Simulation summary

With LAK on r2SCAN geometries, we obtain for InAs (F-43m) with Si replacing 1.56% of the In atoms (2.8×10²⁰ cm⁻³) (periodic array of neutral dopants, at the undoped r2SCAN+rVV10 lattice, no spin-orbit coupling) (remark: not checked against measurements) a theoretical energy gap of the pure host crystal of 0.589 eV. With DFT (r2SCAN), we obtain for Si3Ge (P-4m2) doped to a level of 3.8×10²⁰/cm³ by replacing 3.12% of its Ge with P (ordered alloy, periodic array of neutral dopants, at the undoped r2SCAN lattice, no spin-orbit coupling) (remark: not checked against measurements) a theoretical energy gap of the pure host crystal of 0.553 eV. Calculations on silicon (space group Fd-3m) substitutionally doped with boron to 2.3×10²⁰ atoms/cm³ (0.463 atomic percent) (periodic array of neutral dopants, at the undoped r2SCAN lattice, no spin-orbit coupling) with LAK on r2SCAN geometries (remark: not checked against measurements) yield a theoretical energy gap of the pure host crystal of 1.137 eV. With TASK on r2SCAN geometries, we obtain for InP (F-43m) with Ge replacing 3.7% of the In atoms (7.3×10²⁰ cm⁻³) (periodic array of neutral dopants, at the undoped r2SCAN+rVV10 lattice, no spin-orbit coupling) (remark: not checked against measurements) a theoretical energy gap of the pure host crystal of 1.835 eV. With LAK on r2SCAN geometries, we obtain for silicon (space group Fd-3m) substitutionally doped with indium to 2.3×10²⁰ atoms/cm³ (0.463 atomic percent) (periodic array of neutral dopants, at the undoped r2SCAN lattice, no spin-orbit coupling) (remark: not checked against measurements) a theoretical energy gap of the pure host crystal of 1.137 eV. With HSE06 on r2SCAN geometries, we obtain for germanium (space group Fd-3m) substitutionally doped with antimony to 8.1×10²⁰ atoms/cm³ (1.85 atomic percent) (periodic array of neutral dopants, at the undoped r2SCAN lattice, no spin-orbit coupling, conduction band edge taken at L) (remark: not checked against measurements; the band edge that is followed isn't the host's outermost in this method) a theoretical energy gap of the pure host crystal of 0.752 eV. With TASK on r2SCAN geometries, we obtain for In2O3 (Ia-3) doped with scandium to 9.5×10²⁰ cm⁻³ (3.12% of the indium sites) (periodic array of neutral dopants, site beside 6 O, at the undoped r2SCAN lattice, site symmetry 2, no spin-orbit coupling) (remark: not checked against measurements) a theoretical energy gap of the pure host crystal of 2.672 eV. Calculations on 4H-SiC (P63mc) with B on 2.78% of the C sites (1.3×10²¹ cm⁻³) (periodic array of neutral dopants, site beside 4 Si (quasi-cubic), at the undoped r2SCAN lattice, site symmetry 3m, no spin-orbit coupling) with HSE06 on r2SCAN geometries (remark: not checked against measurements) yield a theoretical energy gap of the pure host crystal of 3.137 eV.